Within HSE06, SrGe4O9 (P321) is found to have a calculated E_g (direct) of 5.22 eV, a calculated band gap in the presence of spin-orbit coupling of 5.22 eV, a ρ of 4.84 g/cm^3 and a ΔE vs. competing phases of -18 meV per atom.
Ni3CuGe4 (Pm) was studied in r2SCAN, where its cell volume per atom equals 13.8 Å3/atom.
Within r2SCAN, Ta3Ga2C2 (P-3m1) is found to have a ρ of 11.84 g/cm^3, a cohesive energy per atom of 6.93 eV atom⁻¹ and a total DOS at the Fermi energy of 0.249 per eV per atom.
Within r2SCAN, the (11-20) surface plane of Ca2DyTaO6 (R3) (against: GaAs) (remark: a learned potential puts a cut that couldn't be used 0.33 J/m² lower; 4f levels left out) is found to have a semilocal ionisation potential IP = E_vac − E_V of 6.76 eV and a depth of the conduction band minimum below the vacuum level in semilocal DFT of 1.57 eV.
The (100) surface of NaSbSe2 (Fd-3m) was studied in r2SCAN, where its surface formation energy equals 0.15 J/m^2.
The (11-20) surface plane of LuCdAsSe (P3m1) was studied in r2SCAN+rVV10, where its surface formation energy equals 0.87 J/m^2.
The (211) surface plane of BaAu3Ga4 (P4/mmm) was studied in r2SCAN, where its surface formation energy equals 0.78 J/m^2.
Within r2SCAN, Li3Ga4SbTe6 (R3) is found to have a ΔE_f of -0.67 eV atom⁻¹.
A neutral O vacancy in Mg3V2O8 (Cmce) (O-rich) was studied in PBEsol, where its defect formation energy equals 5.38 eV.
Ga2S3 (gallium sesquisulfide) (P6_3cm) was studied in r2SCAN, where its calculated energy gap equals 2.90 eV. In experiments on Ga2S3 (Cc), the band gap is 3.2 eV.
Sc3ZrAs4 (Pm-3m) was studied in r2SCAN, where its G-modulus equals 68 GPa and its modulus of elasticity equals 167 GPa.
Within r2SCAN+rVV10, the (11-20) surface of Mg3ZnTe4 (P3m1) is found to have a depth of the conduction band minimum below the vacuum level in semilocal DFT of 4.49 eV and a semilocal ionisation potential IP = E_vac − E_V of 5.33 eV.